First-principles data

Formula, System, Theory, Remark, Fixed-geometry -1 → 0 level above the valence-band edge of 4H-SiC [eV], "E_rel (q: -1 → 0, after the vertical transition) [eV]", Configuration coordinate displacement ΔQ for the 0/-1 transition [amu^½ Å]
Si on C's site near the interface of nitrided SiO2 on the polar faces of 4H-SiC, "3.1 Å into the 4H-SiC from interface 2, the C face, (000-1), of 4H-SiC against nitrided SiO2, at a site bonded to 4 Si", HSE06, one site in one model; a metastable level; this method missed its lab check; includes rebonding, 1.32, 1.70, 9.7